Computed values

| formula | theory | remark | Q = E_f + E_m along [-111] (E_f = 0 if no defect must form) [eV] | Q = E_f + E_m along [2-57] (E_f = 0 if no defect must form) [eV] |
|---|---|---|---|---|
| Cl diffusion along the Σ13 (431)[-111] symmetric tilt grain boundary in fcc Cu | DFT-r2SCAN | this method missed its lab check | 1.24 | 1.24 |